Relaxed structures from a DFT study of these cases:
- an O vacancy with added H near the interface of amorphous Hf0.5Zr0.5O2 on amorphous SiO2
- an O vacancy near the interface of amorphous Hf0.5Zr0.5O2 on amorphous SiO2

They can include metastable forms and reference structures, such as a clean host or a free molecule. Learned potentials proposed many of the starting structures, and made any amorphous part.

A periodic cell (HHf20O150Si35Zr20, charge +1), relaxed in HSE06:
226
Lattice="11 0 0 0 11 0 0 0 24.4819" pbc="T T T"
O 7.064 3.701 0.059
Hf 8.026 7.361 0.148
Si 7.998 2.376 0.199
Zr 3.291 10.768 0.276
O 0.737 8.703 0.464
O 1.184 3.281 0.574
O 7.031 1.267 0.938
Hf 4.306 7.597 0.94
O 9.313 2.8 1.077
Zr 10.604 4.672 1.167
O 6.229 7.995 1.21
O 1.576 0.258 1.3
Hf 10.788 10.305 1.295
O 9.031 8.736 1.402
O 8.697 5.858 1.495
Zr 7.284 10.113 1.507
O 3.965 0.89 1.911
O 3.429 9.28 1.921
O 9.066 0.163 1.995
Zr 2.208 2.117 2.113
O 0.635 5.903 2.325
O 4.199 3.37 2.538
O 3.419 6.709 2.514
Hf 5.665 1.958 2.744
O 0.22 1.562 3.014
O 7.39 3.013 2.984
O 0.222 9.097 2.963
O 5.853 10.821 2.951
Hf 9.278 1.919 3.121
O 9.816 4.152 3.228
Hf 7.881 4.981 3.211
Hf 1.663 7.638 3.316
O 7.553 9.156 3.319
Zr 9.349 8.286 3.444
O 1.639 3.553 3.457
O 5.955 5.502 3.634
Zr 3.717 10.473 3.556
Zr 3.971 5.047 3.698
O 2.554 1.034 3.971
O 8.337 6.665 4.324
O 8.229 0.617 4.387
Zr 0.377 5.012 4.384
O 10.936 7.13 4.481
O 2.75 8.787 4.55
O 5.368 1.712 4.681
O 2.196 6.008 4.662
Zr 6.704 10.135 4.884
Hf 1.137 2.028 5.035
O 10.008 2.39 5.222
O 9.284 9.081 5.347
O 4.708 10.186 5.252
O 3.901 3.914 5.387
O 7.627 4.434 5.421
O 6.177 8.203 5.499
O 4.498 6.323 5.637
O 0.306 0.212 5.698
Zr 6.547 6.255 5.684
O 1.28 3.912 5.878
Zr 9.231 0.401 6.125
O 10.172 5.323 6.078
Hf 4.155 8.396 6.209
Zr 9.846 7.332 6.308
Hf 4.479 2.228 6.406
Zr 9.028 3.671 6.604
Hf 2.775 5.187 6.648
O 2.458 1.665 6.664
O 7.331 10.691 6.73
O 8.05 6.754 7.108
O 8.409 1.864 7.225
O 0.495 8.075 7.203
Zr 0.894 10.123 7.228
O 2.833 9.731 7.388
O 3.184 7.039 7.531
O 4.913 0.584 7.594
O 5.946 2.909 7.667
O 9.871 10.36 7.8
O 3.461 3.716 7.998
O 5.114 8.762 7.965
O 0.065 3.043 8.129
O 1.271 5.537 8.082
O 5.825 5.777 8.215
Zr 6.795 1 8.294
O 8.829 4.272 8.534
Zr 1.876 2.26 8.571
O 0.984 0.436 8.739
Hf 1.69 7.435 8.869
Hf 7.795 6.039 9.023
Hf 4.046 10.359 9.013
Hf 5.135 4.029 9.327
Zr 10.851 4.648 9.298
O 9.797 6.52 9.319
Hf 4.92 7.386 9.409
O 3.382 1.299 9.593
O 8.447 1.129 9.728
O 3.203 8.524 9.722
O 0.438 8.935 9.69
O 6.1 10.465 9.666
Zr 10.16 10.803 9.789
O 6.948 7.618 9.88
O 3.812 5.81 10.027
O 5.987 2.221 10.145
O 6.918 4.62 10.27
O 1.428 3.58 10.388
O 1.1 6.286 10.558
Hf 7.996 2.9 10.675
O 9.083 9.3 10.739
O 9.857 3.704 10.973
Zr 10.413 7.674 10.979
O 4.019 3.661 11.107
Zr 7.072 9.382 11.058
O 10.892 0.943 11.17
O 5.127 8.338 11.375
O 3.93 10.605 11.353
Hf 4.234 1.686 11.476
Hf 2.623 5.097 11.527
Hf 0.309 2.655 11.956
O 8.94 6.645 11.971
Si 4.183 9.313 12.28
O 7.34 10.865 12.309
O 2.405 1.903 12.442
O 7.881 2.411 12.544
O 0.357 7.808 12.679
O 5.451 1.571 13.02
O 1.025 4.376 13.08
O 3.497 5.921 13.123
O 7.245 8.198 13.099
O 2.892 8.729 13.057
Si 7.008 1.188 13.158
Si 8.372 7.036 13.4
O 5.189 9.72 13.525
Si 1.849 1.444 13.918
O 0.339 1.97 13.86
O 1.883 10.869 14.075
O 7.693 5.825 14.226
Si 0.04 7.573 14.227
Si 6.155 8.664 14.251
O 9.647 4.147 14.402
O 9.435 7.76 14.395
Si 2.247 9.363 14.413
Si 0.243 4.558 14.525
Si 4.322 6.047 14.49
O 5.368 7.307 14.579
O 7.444 0.927 14.712
O 5.064 4.612 14.72
O 0.415 6.132 14.812
O 2.801 2.125 15.018
O 0.932 8.655 15.013
Si 8.391 4.766 15.23
O 7.048 9.394 15.412
O 3.335 9.328 15.598
Si 7.736 10.819 15.812
O 7.226 3.809 15.872
O 0.701 3.885 15.936
O 3.471 6.279 15.873
Si 5.603 3.91 16.072
O 9.332 10.848 16.225
O 4.97 2.441 16.39
Si 3.421 1.981 16.493
O 9.088 5.505 16.49
O 0.358 1.428 16.933
O 3.106 0.515 17.065
Si 3.438 9.947 17.069
Si 0.944 2.948 17.2
O 7.145 0.267 17.278
O 5.074 4.812 17.331
Si 4.175 6.174 17.331
Si 10.124 0.551 17.43
O 2.53 2.928 17.476
O 4.969 9.911 17.471
O 5.249 7.342 17.664
H 8.173 1.65 18.057
Si 8.914 5.749 18.056
O 2.551 9.085 18.094
O 9.133 1.823 18.178
Si 6.244 10.344 18.269
O 7.579 6.52 18.357
O 3.045 6.43 18.467
O 0.176 3.37 18.584
O 10.178 6.548 18.626
O 6.985 8.992 18.733
O 10.383 10.621 18.698
O 8.722 4.319 18.808
Si 6.405 7.48 18.778
Si 9.714 3.152 19.187
Si 2.632 7.859 19.152
O 5.936 0.244 19.555
O 1.195 7.676 19.796
Si 10.675 7.252 19.989
Si 9.883 10.219 20.212
O 5.918 7.064 20.26
O 3.668 8.321 20.318
O 9.854 8.619 20.305
O 8.398 10.803 20.438
O 9.608 2.793 20.744
Si 6.963 0.468 20.774
O 7.157 2.056 20.886
O 10.476 6.193 21.199
Si 4.716 7.508 21.254
O 10.883 10.925 21.26
Si 8.297 2.811 21.745
O 3.91 6.246 21.843
O 7.779 4.29 22.074
O 6.312 10.891 22.102
O 5.375 8.458 22.402
Si 0.43 0.337 22.728
O 0.991 1.874 22.705
O 1.036 7.527 22.666
O 5.199 4.213 22.801
Si 10.661 6.611 22.767
O 2.592 4.099 22.917
Si 3.872 5.122 23.024
O 1.722 10.283 23.024
Si 6.106 9.698 23.147
O 8.507 2.027 23.15
Si 6.692 4.625 23.25
O 9.414 7.47 23.253
O 6.806 6.157 23.631
Si 1.59 8.686 23.61
Si 1.952 2.801 23.653
O 10.787 5.377 23.814
O 10.427 0.03 23.918
O 7.487 9.338 23.907
O 3.162 8.614 23.996
O 3.068 1.794 24.256
O 3.939 5.912 24.421
O 5.24 10.275 24.395

A periodic cell (HHf20O150Si35Zr20, net moment 1 μB), relaxed in HSE06:
226
Lattice="11 0 0 0 11 0 0 0 24.4819" pbc="T T T"
O 7.062 3.72 0.076
Hf 8.035 7.378 0.148
Si 8.015 2.405 0.2
Zr 3.312 10.779 0.261
O 0.773 8.721 0.48
O 1.207 3.303 0.567
O 7.051 1.289 0.942
Hf 4.329 7.61 0.93
O 9.321 2.831 1.098
Zr 10.624 4.677 1.167
O 6.244 8.016 1.221
O 1.605 0.271 1.303
Hf 10.809 10.329 1.292
O 9.052 8.76 1.39
O 8.713 5.893 1.522
Zr 7.297 10.126 1.49
O 3.99 0.903 1.905
O 3.446 9.292 1.914
O 9.08 0.179 1.987
Zr 2.233 2.131 2.095
O 0.657 5.914 2.321
O 4.22 3.385 2.533
O 3.44 6.718 2.505
Hf 5.684 1.968 2.735
O 5.871 10.827 2.944
O 0.231 1.567 3
O 7.404 3.027 2.999
O 0.232 9.11 2.962
Hf 9.286 1.928 3.117
O 9.832 4.165 3.239
Hf 7.901 4.997 3.224
Hf 1.675 7.65 3.298
O 7.566 9.153 3.301
O 1.648 3.559 3.444
Zr 9.362 8.284 3.419
Zr 3.737 10.485 3.542
O 5.974 5.51 3.647
Zr 3.99 5.061 3.696
O 2.569 1.042 3.959
O 8.36 6.673 4.346
O 8.233 0.618 4.376
Zr 0.395 5.023 4.376
O 10.951 7.138 4.465
O 2.759 8.794 4.538
O 5.367 1.712 4.667
O 2.212 6.017 4.653
Zr 6.721 10.121 4.87
Hf 1.145 2.029 5.016
O 10.018 2.381 5.212
O 4.725 10.179 5.238
O 9.289 9.092 5.322
O 3.908 3.913 5.377
O 7.647 4.44 5.436
O 6.186 8.191 5.49
O 4.503 6.319 5.633
O 0.314 0.208 5.676
Zr 6.553 6.245 5.711
O 1.289 3.913 5.865
Zr 9.238 0.396 6.108
O 10.187 5.33 6.071
Hf 4.16 8.392 6.194
Zr 9.845 7.337 6.282
Hf 4.479 2.222 6.392
O 2.458 1.662 6.649
Zr 9.059 3.663 6.603
Hf 2.781 5.182 6.641
O 7.338 10.683 6.717
O 8.066 6.77 7.112
O 8.411 1.861 7.206
O 0.498 8.068 7.185
Zr 0.902 10.115 7.203
O 2.84 9.726 7.372
O 3.18 7.037 7.513
O 4.915 0.576 7.579
O 5.947 2.902 7.644
O 9.877 10.344 7.776
O 3.463 3.705 7.985
O 5.119 8.749 7.951
O 0.062 3.045 8.102
O 1.279 5.527 8.08
O 5.841 5.771 8.178
Zr 6.796 0.995 8.279
O 8.832 4.263 8.528
Zr 1.872 2.251 8.56
O 0.979 0.432 8.709
Hf 1.69 7.429 8.856
Hf 7.808 6.036 9.017
Hf 4.055 10.347 9.003
Hf 5.142 4.018 9.309
Zr 10.855 4.639 9.297
O 9.804 6.504 9.333
Hf 4.925 7.374 9.398
O 3.379 1.282 9.572
O 6.1 10.454 9.649
O 8.453 1.122 9.701
O 3.208 8.509 9.705
O 0.445 8.928 9.672
Zr 10.157 10.789 9.766
O 6.952 7.604 9.871
O 3.827 5.791 10.005
O 5.994 2.214 10.113
O 6.918 4.618 10.254
O 1.428 3.562 10.367
O 1.113 6.281 10.556
Hf 8 2.895 10.651
O 9.087 9.282 10.718
O 9.863 3.689 10.956
Zr 10.433 7.672 10.989
O 10.903 0.933 11.127
O 4.022 3.642 11.081
Zr 7.079 9.373 11.056
O 3.917 10.584 11.335
O 5.131 8.325 11.356
Hf 4.221 1.669 11.463
Hf 2.626 5.076 11.512
Hf 0.308 2.632 11.956
O 8.988 6.639 11.999
O 7.361 10.888 12.245
Si 4.2 9.302 12.274
O 2.401 1.887 12.424
O 7.882 2.422 12.515
O 0.387 7.867 12.672
O 5.459 1.565 12.976
Si 7.019 1.188 13.13
O 1.026 4.351 13.062
O 3.498 5.902 13.089
O 7.282 8.207 13.075
O 2.95 8.702 13.1
Si 8.413 7.058 13.423
O 5.234 9.735 13.479
O 0.331 1.901 13.826
Si 1.856 1.424 13.913
O 1.973 10.853 14.075
Si 0.081 7.604 14.224
Si 6.179 8.668 14.227
O 7.726 5.871 14.267
O 9.651 4.167 14.375
O 9.48 7.804 14.396
Si 0.248 4.566 14.514
Si 4.333 6.046 14.453
O 5.37 7.312 14.495
Si 2.326 9.355 14.46
O 7.45 0.91 14.661
O 5.076 4.619 14.688
O 0.44 6.143 14.764
O 2.789 2.151 14.989
O 0.999 8.648 15.03
Si 8.409 4.77 15.246
O 7.051 9.383 15.387
O 3.406 9.332 15.66
O 7.224 3.814 15.836
O 3.49 6.301 15.832
Si 7.66 10.85 15.838
O 0.709 3.878 15.9
Si 5.607 3.915 16.052
O 4.94 2.466 16.359
O 9.2 10.911 16.361
Si 3.394 2.007 16.476
O 9.118 5.464 16.517
O 0.298 1.446 16.943
O 3.108 0.526 17.022
O 6.814 0.276 17.137
Si 3.364 9.954 17.148
Si 0.893 2.955 17.205
O 5.079 4.83 17.3
Si 4.22 6.214 17.282
O 2.494 2.931 17.459
O 5.337 7.355 17.538
Si 10.008 0.666 17.553
O 4.763 9.838 17.868
Si 8.934 5.725 18.089
O 2.365 9.089 18.075
O 9.155 1.813 18.348
Si 6.176 10.383 18.298
O 3.116 6.499 18.43
O 7.623 6.558 18.351
O 0.163 3.475 18.562
O 10.195 6.556 18.629
O 7.028 9.051 18.647
Si 6.447 7.54 18.698
O 10.391 10.591 18.703
O 8.721 4.339 18.876
Si 2.605 7.882 19.138
Si 9.697 3.107 19.17
O 6.013 0.288 19.602
O 1.226 7.573 19.847
Si 10.682 7.234 20
O 5.899 7.152 20.173
Si 9.922 10.22 20.211
O 3.633 8.375 20.304
O 9.908 8.616 20.344
H 3.419 1.878 20.481
O 8.447 10.774 20.549
Si 7.043 0.515 20.801
O 9.685 2.876 20.787
O 7.224 2.098 20.939
O 10.466 6.186 21.222
Si 4.719 7.568 21.197
O 10.944 10.923 21.258
Si 8.378 2.867 21.754
O 3.954 6.285 21.816
O 7.825 4.335 22.114
O 6.347 10.96 22.135
O 5.393 8.508 22.353
Si 0.46 0.352 22.718
O 1.027 1.888 22.71
O 1.048 7.531 22.687
O 5.221 4.239 22.789
Si 10.669 6.62 22.772
O 2.619 4.127 22.907
Si 3.899 5.158 22.994
O 1.754 10.299 23.042
Si 6.126 9.733 23.123
O 8.57 2.081 23.176
Si 6.71 4.644 23.257
O 9.432 7.483 23.273
Si 1.982 2.828 23.643
Si 1.611 8.697 23.615
O 6.803 6.176 23.659
O 10.795 5.391 23.83
O 10.463 0.046 23.919
O 7.493 9.345 23.903
O 3.187 8.625 23.99
O 3.092 1.824 24.27
O 3.951 5.94 24.399
O 5.258 10.282 24.393

A periodic cell (HHf20O150Si35Zr20, charge -1), relaxed in HSE06:
226
Lattice="11 0 0 0 11 0 0 0 24.4819" pbc="T T T"
O 7.018 3.71 0.062
Hf 8.016 7.379 0.132
Si 7.972 2.396 0.186
Zr 3.287 10.771 0.267
O 0.71 8.735 0.496
O 1.161 3.276 0.574
O 7.011 1.288 0.948
Hf 4.305 7.605 0.93
O 9.277 2.826 1.089
Zr 10.587 4.675 1.15
O 6.22 8.012 1.23
O 1.595 0.251 1.32
Hf 10.778 10.351 1.325
O 9.015 8.754 1.401
O 8.69 5.885 1.519
Zr 7.253 10.114 1.494
O 3.962 0.904 1.917
O 3.428 9.284 1.935
O 9.027 0.173 1.999
Zr 2.194 2.111 2.103
O 0.636 5.895 2.314
O 3.423 6.718 2.514
O 4.193 3.389 2.551
Hf 5.654 1.967 2.744
O 0.186 1.512 2.985
O 7.371 3.03 3.008
O 0.205 9.109 2.979
O 5.842 10.825 2.958
Hf 9.253 1.921 3.118
O 9.805 4.152 3.235
Hf 7.884 4.996 3.225
Hf 1.654 7.645 3.306
O 7.539 9.154 3.319
Zr 9.334 8.285 3.428
O 1.589 3.518 3.455
Zr 3.713 10.478 3.554
Zr 3.989 5.071 3.707
O 5.963 5.519 3.656
O 2.536 1.029 3.97
O 8.212 0.619 4.393
Zr 0.376 5.006 4.371
O 8.341 6.669 4.351
O 10.933 7.126 4.462
O 2.196 6.003 4.65
O 2.74 8.781 4.55
O 5.345 1.708 4.682
Zr 6.697 10.128 4.886
Hf 1.13 2.016 5.044
O 10.008 2.376 5.217
O 9.277 9.085 5.338
O 4.7 10.178 5.253
O 3.895 3.908 5.383
O 7.63 4.438 5.45
O 6.169 8.193 5.506
O 4.492 6.316 5.642
O 0.304 0.2 5.718
Zr 6.545 6.247 5.729
O 1.276 3.908 5.869
Zr 9.226 0.389 6.123
O 10.173 5.321 6.064
Hf 4.145 8.391 6.212
Zr 9.842 7.328 6.29
Hf 4.468 2.224 6.414
Zr 9.046 3.662 6.614
Hf 2.768 5.175 6.646
O 2.447 1.669 6.671
O 7.323 10.685 6.73
O 8.06 6.773 7.121
O 8.405 1.858 7.22
O 0.49 8.065 7.187
Zr 0.882 10.111 7.259
O 2.825 9.729 7.396
O 3.171 7.031 7.52
O 4.909 0.576 7.598
O 5.94 2.902 7.663
O 9.853 10.359 7.808
O 3.461 3.709 7.999
O 5.108 8.748 7.963
O 0.063 3.045 8.114
O 1.269 5.524 8.072
O 5.848 5.774 8.19
Zr 6.788 1.001 8.302
O 8.837 4.277 8.528
Zr 1.87 2.258 8.601
O 0.964 0.446 8.751
Hf 1.687 7.421 8.865
Hf 7.812 6.04 9.035
Hf 4.058 10.344 9.03
Hf 5.137 4.029 9.335
Zr 10.86 4.639 9.312
O 9.819 6.517 9.303
Hf 4.923 7.377 9.42
O 3.381 1.276 9.592
O 8.446 1.143 9.723
O 3.203 8.506 9.716
O 0.445 8.94 9.657
O 6.103 10.452 9.664
Zr 10.14 10.821 9.799
O 6.947 7.613 9.873
O 3.846 5.789 10.023
O 5.991 2.22 10.137
O 6.923 4.619 10.268
O 1.419 3.561 10.381
O 1.118 6.274 10.547
Hf 7.993 2.894 10.704
O 9.088 9.302 10.738
O 9.852 3.711 10.981
Zr 10.423 7.676 10.966
O 4.025 3.649 11.104
Zr 7.069 9.359 11.089
O 10.871 0.969 11.164
O 5.117 8.329 11.374
O 3.94 10.585 11.365
Hf 4.229 1.672 11.488
Hf 2.653 5.096 11.583
O 8.928 6.663 11.909
Hf 0.308 2.663 11.998
Si 4.192 9.299 12.315
O 7.342 10.871 12.267
O 2.397 1.899 12.406
O 7.891 2.386 12.557
O 0.387 7.768 12.64
O 5.458 1.547 13.002
O 1.115 4.37 13.094
O 3.52 5.91 13.138
O 7.239 8.173 13.084
O 2.899 8.73 13.094
Si 7.013 1.161 13.179
Si 8.384 7.022 13.366
O 5.214 9.687 13.543
O 0.365 1.909 13.85
Si 1.905 1.475 13.927
O 2.098 10.919 14.123
O 7.743 5.802 14.176
Si 0.072 7.594 14.204
O 9.776 4.244 14.326
O 9.466 7.737 14.338
Si 6.162 8.608 14.286
O 5.2 4.524 14.483
Si 4.381 5.932 14.534
Si 2.282 9.378 14.466
Si 0.356 4.612 14.564
O 5.356 7.269 14.588
O 7.427 0.836 14.698
O 0.537 6.191 14.818
O 2.834 2.288 14.94
O 0.867 8.777 14.931
Si 8.476 4.746 15.175
O 7.083 9.323 15.41
O 7.398 3.617 15.574
O 3.268 9.209 15.714
Si 5.809 3.917 15.88
O 3.552 5.983 15.912
Si 7.705 10.783 15.87
O 0.727 3.879 15.952
O 5.028 2.54 16.302
O 9.272 10.881 16.311
Si 3.496 2.082 16.405
O 9.039 5.503 16.488
O 3.285 0.561 16.83
O 0.353 1.408 16.949
O 5.635 5.015 16.991
Si 3.383 9.998 17.12
O 6.954 0.176 17.232
Si 0.953 2.916 17.232
Si 10.038 0.644 17.532
O 2.55 2.88 17.455
Si 4.174 5.944 17.494
O 4.849 9.756 17.649
O 5.215 7.189 17.891
Si 8.95 5.745 18.079
O 2.829 6.864 18.125
O 2.369 9.476 18.248
O 9.179 1.808 18.292
Si 6.17 10.287 18.311
H 3.854 4.85 18.429
O 7.698 6.58 18.526
O 0.226 3.398 18.608
O 10.256 6.556 18.587
O 10.355 10.579 18.713
O 8.792 4.331 18.829
O 6.948 8.971 18.808
Si 6.418 7.43 18.882
Si 9.722 3.079 19.146
Si 2.544 8.073 19.089
O 5.904 0.237 19.582
O 1.163 7.844 19.879
Si 10.675 7.292 19.959
Si 9.84 10.204 20.204
O 3.656 8.364 20.283
O 9.77 8.6 20.323
O 5.962 7.078 20.41
O 8.375 10.802 20.518
Si 6.945 0.492 20.77
O 9.616 2.828 20.763
O 7.124 2.077 20.934
O 10.498 6.217 21.181
Si 4.665 7.55 21.24
O 10.85 10.885 21.29
Si 8.306 2.834 21.723
O 3.84 6.298 21.859
O 7.774 4.311 22.094
O 6.279 10.924 22.12
O 5.281 8.494 22.448
Si 0.403 0.34 22.724
O 0.987 1.872 22.703
Si 10.655 6.608 22.743
O 1.034 7.514 22.724
O 5.172 4.254 22.785
O 2.572 4.113 22.93
Si 3.842 5.157 23.009
Si 6.074 9.719 23.137
O 1.703 10.293 23.051
O 8.508 2.062 23.159
Si 6.67 4.639 23.241
O 9.411 7.461 23.259
Si 1.935 2.807 23.647
Si 1.56 8.7 23.638
O 6.783 6.164 23.668
O 10.76 5.371 23.806
O 7.458 9.337 23.9
O 10.432 0.07 23.957
O 3.132 8.638 24.033
O 3.051 1.808 24.272
O 3.916 5.924 24.427
O 5.244 10.29 24.431

A periodic cell (HHf20O150Si35Zr20, charge -1), relaxed in HSE06:
226
Lattice="11 0 0 0 11 0 0 0 24.4819" pbc="T T T"
O 7.023 3.746 0.077
O 5.301 10.343 0.056
Si 7.963 2.423 0.195
Hf 8.044 7.392 0.15
Zr 3.315 10.838 0.225
O 0.653 8.836 0.482
O 1.191 3.295 0.552
Hf 4.326 7.679 0.905
O 7.004 1.333 0.968
O 9.288 2.849 1.059
Zr 10.62 4.684 1.167
O 6.251 8.027 1.21
O 1.672 0.298 1.277
O 9.034 8.775 1.399
Hf 10.817 10.479 1.377
O 8.724 5.924 1.534
Zr 7.279 10.134 1.513
O 4.007 0.958 1.877
O 3.446 9.32 1.939
O 9.012 0.208 1.996
Zr 2.241 2.154 2.075
O 0.684 5.92 2.295
O 4.218 3.44 2.529
O 3.488 6.772 2.504
Hf 5.685 2.01 2.705
O 0.181 1.455 2.87
O 5.877 10.845 2.95
O 7.404 3.071 3.011
O 0.249 9.158 2.964
Hf 9.266 1.951 3.113
O 9.849 4.171 3.218
Hf 7.933 5.038 3.259
Hf 1.708 7.691 3.281
O 7.571 9.152 3.317
O 1.551 3.501 3.422
Zr 9.385 8.302 3.398
Zr 3.776 10.525 3.529
Zr 4.072 5.133 3.707
O 6.031 5.561 3.669
O 2.564 1.061 3.922
O 8.238 0.647 4.385
Zr 0.429 5.041 4.352
O 8.437 6.698 4.375
O 0.008 7.166 4.432
O 2.768 8.822 4.542
O 5.351 1.706 4.627
O 2.255 6.019 4.619
Zr 6.747 10.121 4.882
Hf 1.174 2.043 5.012
O 10.061 2.396 5.173
O 4.755 10.178 5.225
O 3.908 3.901 5.328
O 9.337 9.125 5.301
O 7.709 4.47 5.455
O 6.223 8.177 5.494
O 0.34 0.219 5.606
O 4.55 6.292 5.635
O 1.315 3.924 5.847
Zr 6.614 6.248 5.827
O 10.243 5.354 6.038
Zr 9.279 0.391 6.1
Zr 9.906 7.371 6.247
Hf 4.183 8.384 6.158
Hf 4.5 2.223 6.36
O 2.464 1.642 6.633
Zr 9.135 3.682 6.601
Hf 2.816 5.171 6.631
O 7.407 10.669 6.712
O 8.19 6.825 7.147
Zr 0.992 10.156 7.124
O 8.489 1.874 7.205
O 0.542 8.117 7.176
O 2.911 9.725 7.337
O 6.015 2.921 7.519
O 3.199 7.051 7.456
O 4.964 0.601 7.563
O 9.989 10.372 7.761
O 3.524 3.676 7.942
O 5.184 8.776 7.886
O 0.159 3.036 8.135
O 1.339 5.526 8.071
O 6.017 5.787 8.055
Zr 6.864 1.011 8.278
O 8.952 4.295 8.505
Zr 1.937 2.225 8.585
O 1.124 0.373 8.691
Hf 1.718 7.46 8.825
Hf 4.116 10.365 8.983
Hf 7.946 6.066 9.063
Hf 5.308 3.969 9.207
Hf 5.048 7.42 9.315
Zr 10.95 4.622 9.352
O 9.931 6.498 9.395
O 3.471 1.308 9.572
O 3.282 8.478 9.645
O 6.154 10.471 9.616
O 8.534 1.059 9.692
O 4.038 5.742 9.818
O 7.049 7.668 9.782
O 0.512 8.9 9.767
Zr 10.27 10.755 9.778
O 6.192 2.227 9.957
O 7.024 4.62 10.209
O 1.526 3.572 10.456
O 1.248 6.282 10.508
Hf 8.114 2.854 10.635
O 9.19 9.284 10.805
O 4.152 3.56 10.942
O 10.976 1.047 10.985
O 9.949 3.681 10.96
Zr 7.158 9.405 11.041
Zr 10.519 7.624 11.084
Hf 2.857 5.106 11.246
O 5.212 8.379 11.223
O 3.907 10.575 11.237
Hf 4.108 1.634 11.537
O 8.882 6.66 11.887
Hf 0.366 2.622 12.114
Si 4.18 9.264 12.153
O 7.379 10.893 12.271
O 7.944 2.411 12.505
O 2.391 1.814 12.569
O 3.711 5.795 12.816
O 0.406 7.383 12.795
O 3.005 8.462 12.847
O 5.49 1.61 12.903
O 7.169 8.197 12.991
Si 7.038 1.212 13.127
Si 8.319 7.066 13.326
O 0.487 4.157 13.447
O 5.162 9.745 13.386
O 0.228 1.432 13.717
O 2.024 10.398 13.727
Si 1.737 0.928 13.892
O 7.647 5.89 14.185
Si 6.088 8.68 14.161
Si 3.978 6.359 14.325
Si 10.955 7.479 14.347
O 9.369 7.858 14.259
Si 2.356 8.827 14.41
O 5.285 7.349 14.53
O 7.387 0.949 14.685
Si 10.882 4.494 14.9
O 2.714 7.163 14.857
O 9.295 4.091 15.043
O 0.799 8.669 14.984
O 4.343 4.995 15.12
O 0.024 6.081 15.144
O 2.482 1.547 15.167
O 6.992 9.387 15.291
Si 8.037 5.001 15.484
O 3.331 9.442 15.599
Si 7.581 10.825 15.808
O 6.741 4.141 15.898
O 4.712 2.497 16.041
Si 5.143 4.05 16.133
O 0.571 3.76 16.158
O 9.108 10.823 16.358
Si 3.348 1.765 16.489
O 8.482 5.957 16.733
O 0.251 1.239 17.006
O 6.715 0.147 17.132
Si 3.496 9.801 17.127
O 3.581 0.399 17.294
Si 0.868 2.719 17.335
O 2.461 2.659 17.508
Si 9.914 0.529 17.571
O 4.67 4.463 17.613
O 4.918 9.294 17.695
O 5.785 6.706 18.135
O 2.442 9.104 18.139
Si 6.178 10.111 18.229
O 9.065 1.694 18.347
Si 8.973 5.796 18.259
O 8.857 4.242 18.629
Si 4.607 5.693 18.616
O 10.41 6.471 18.585
O 3.247 6.576 18.625
O 7.21 8.915 18.625
O 10.257 10.468 18.743
O 0.218 3.152 18.765
Si 9.661 2.969 19.159
Si 6.763 7.456 19.163
O 8.054 6.551 19.337
Si 2.678 7.957 19.253
O 5.903 10.979 19.558
H 4.851 5.138 19.945
O 1.276 7.662 19.928
Si 10.756 7.202 19.996
Si 9.826 10.136 20.264
O 9.909 8.535 20.39
O 3.667 8.492 20.455
O 6.055 7.488 20.612
O 8.33 10.634 20.619
Si 6.895 0.348 20.761
O 9.483 2.813 20.768
O 7.049 1.942 20.885
O 10.553 6.145 21.219
O 10.802 10.922 21.305
Si 4.681 7.684 21.423
Si 8.169 2.766 21.708
O 3.888 6.352 21.879
O 7.625 4.245 22.035
O 6.161 10.851 22.107
Si 0.387 0.403 22.727
O 0.981 1.931 22.659
O 1.026 7.561 22.744
O 5.226 8.475 22.743
Si 10.669 6.62 22.766
O 2.538 4.183 22.901
O 5.121 4.276 22.854
Si 3.813 5.208 23.038
O 1.682 10.351 23.016
O 8.406 2.034 23.15
O 9.402 7.463 23.232
Si 6.094 9.747 23.244
Si 6.637 4.651 23.258
Si 1.939 2.849 23.607
O 6.811 6.177 23.65
Si 1.519 8.779 23.646
O 10.779 5.399 23.835
O 7.513 9.391 23.913
O 10.45 0.183 23.992
O 3.089 8.726 24.053
O 3.085 1.852 24.185
O 3.864 5.992 24.437
